At the r²SCAN+rVV10 level, a surface Hf atom (bonded to 5 O and N, and to N of the adsorbate; 1.2 Å below the adsorbate-free surface's top heavy atom) beside intact adsorbed aniline on amine-functionalized monoclinic HfO₂(001) bearing 3.8 bridging NH₂ and 3.8 bridging OH groups per square nanometer (adsorbed at a surface density of 0.95 × 10¹⁴ per cm²) (remark: the surface is metastable, as it has a lower form) shows a shortest Hf–O bond of 1.99 Å, a maximum Hf–O bond length of 2.24 Å, a bonded Hf–N distance of 2.22 Å and a hafnium–nitrogen bond distance to the adsorbate of 2.56 Å.